Calculated properties

Q: What does r2SCAN+rVV10 with HSE06 band edges give for a film of GeS(100) (Pnma) on YI3(0001) (R-3)?
A: The Ev(GeS) - Ev(YI3) is 1.59 eV and the Ec(GeS) - Ec(YI3) is -0.10 eV.

Task: estimate the r2SCAN+rVV10 result for P42/mnm MoO2(100) on Fm-3m ZrN(100).
Answer: work of separation W_sep 2.19 J/m2, d_min (film–substrate) 2.05 Å and contact potential difference 4.06 eV

Task: estimate the r2SCAN+rVV10 result for W(110) on Ta3N5(110) (pseudobrookite structure).
Answer: interface distance d_int 1.63 Å

Task: estimate the r2SCAN+rVV10 result for GaP(110) (F-43m) on top of Lu2Si2O7(110) (C2/m).
Answer: work of separation W_sep 0.58 J/m2, d_min (film–substrate) 2.09 Å and dipole potential step across the interface 0.83 eV

Q: What does r2SCAN+rVV10 with dielectric-dependent hybrid r2SCAN band edges give for a film of AgInSe2(110) (I-42d) on InGaAs2(100) (P-4m2) [zincblende (110)] (remark: not checked against measurements)?
A: The Ev(AgInSe2) - Ev(InGaAs2) is -0.63 eV and the Ec(AgInSe2) - Ec(InGaAs2) is -0.18 eV.

Task: estimate the r2SCAN+rVV10 with HSE06 band edges result for Pd2B(110) (Pnnm)/InGaP2(100) (P-4m2) [zincblende (110)] (remark: this method failed a lab check: a barrier's change between two metals on one substrate).
Answer: Ec − EF at the interface 0.94 eV and EF − Ev at the interface 0.84 eV

Q: What does r2SCAN+rVV10 give for Ti3Se4(11-20) (P63/m) on top of ScB2(11-20) (P6/mmm)?
A: The work of separation W_sep is 1.77 J/m2, the d_min (film–substrate) is 2.12 Å and the contact potential difference is 0.76 eV.

Q: What does r2SCAN meta-GGA give for V2AlC on CdTe(001)?
A: The interface energy is 0.69 J/m2.

Task: estimate the r2SCAN meta-GGA result for Cd2SeTe(001) with a VNi2Ga overlayer.
Answer: interface energy 0.88 J/m2

Q: What does r2SCAN+rVV10 give for Ta5N6(10-10) (P63/mcm) on top of In2O3(100) (Ia-3)?
A: The d_min (film–substrate) is 1.94 Å.

Q: What does r2SCAN+rVV10 with HSE06 band edges give for monolayer α-In2Se3 (octahedral In down) on Au(111) (remark: this method failed a lab check: a barrier's change between two contacts, against spectra)?
A: The Ec − EF at the interface is -0.425 eV and the EF − Ev at the interface is 1.963 eV.

Q: What does r2SCAN+rVV10 with HSE06 band edges give for Ti8Se3(001) (C2/m)/SiGe(110) (F-43m) (remark: this method failed a lab check: a barrier's change between two metals on one substrate)?
A: The Ec − EF at the interface is 0.76 eV and the EF − Ev at the interface is 0.25 eV.